{"formula": "Pca2₁ ZrO2 with 3.12% Sr on cation sites, compensated by vacancies on 1.56% of O sites", "case": "biaxially strained (+1%) (111) film, single Zr31SrO63 SQS, coherent polarization reversal, O-crossing path through Pbcm (cation planes traversed)", "xc": "r2SCAN", "remark": "the same calculation in r2SCAN+rVV10 missed its lab check; real films switch at far lower fields", "intrinsic coercive field from the path's steepest slope (forward) [MV/cm]": 16.2, "intrinsic coercive field from the path's steepest slope (backward) [MV/cm]": 15.0}
{"formula": "titanium-doped Hf0.5Zr0.5O2 in the polar Pca2_1 phase, Ti on 6.25% of cation sites", "case": "uniform switching through the tetragonal structure, (111) film, ε_biax = -2%, one quasirandom Hf15Zr15Ti2O64 cell", "xc": "PBEsol", "remark": "the same calculation in r2SCAN+rVV10 missed its lab check; real films switch at far lower fields", "intrinsic coercive field from the path's steepest slope (forward) [MV/cm]": 10.7, "intrinsic coercive field from the path's steepest slope (backward) [MV/cm]": 10.0}
{"formula": "o-HfO2 (Pca21) with 6.25 cation % Al filled layer by layer into adjacent cation planes stacked along [001] and compensating vacancies at 1.56% of the O positions", "case": "zero stress, Hf30Al2O63 supercell, homogeneous polarization switching via the tetragonal phase", "xc": "PBEsol", "remark": "the same calculation in r2SCAN+rVV10 missed its lab check; the tetragonal structure is distorted; real films switch at far lower fields", "intrinsic coercive field from the path's steepest slope (forward) [MV/cm]": 15.2, "intrinsic coercive field from the path's steepest slope (backward) [MV/cm]": 9.1}
{"formula": "silicon-doped Hf0.5Zr0.5O2 in the polar Pca2_1 phase, Si on 6.25% of cation sites", "case": "uniform switching through the tetragonal structure, (111) film, ε_biax = 0%, one quasirandom Hf15Zr15Si2O64 cell", "xc": "r2SCAN+rVV10", "remark": "this method missed its lab check; the tetragonal structure is distorted; real films switch at far lower fields", "intrinsic coercive field from the path's steepest slope (forward) [MV/cm]": 27.1, "intrinsic coercive field from the path's steepest slope (backward) [MV/cm]": 7.7}